First-principles data

Al3BP4 (space group No. 215)
functional: PBEsol
birefringence (extraordinary less ordinary index): 0.000

Ta3Cu (space group Pm-3m), (111) surface, 4.6 Å film
functional: ADP (force field)
surface energy: 2.23 J/m2